DFT results

PET-MAD-S 1.6 (machine-learned potential) run on copper scandium aluminum selenide Cu2ScAlSe4 (I-42m) finished: atomic volume = 22.8 Å^3/atom
DFT-HSE06 run on NaPtO6I (P312) finished: calculated minimum direct band gap = 3.937 eV
SevenNet-0 (machine-learned potential) run on Ca2TiO4 (Pbam) finished: E_form = -3.09 eV per atom
DFT-PBEsol run on intermetallic MnRuCoAl (F-43m) finished: E_form = -0.30 eV per atom
DFT-r2SCAN run on ordered Sn0.75Ge0.25C (Amm2) finished: static dielectric constant κ = 12.1
GFN1-xTB (tight binding) run on B4N3P (Cm) finished: lowest ω_opt(Γ) (< 0 if imaginary) = 299.0 cm-1
DFT-r2SCAN run on Ba2CrSbO6 (Fm-3m), -0.75% biaxial strain in the (111) plane finished: lowest ω_opt(Γ) (< 0 if imaginary) = 133.0 cm-1
HISS run on Ba2Sc2P2O (I4/mmm) finished: calculated energy gap = 0.00 eV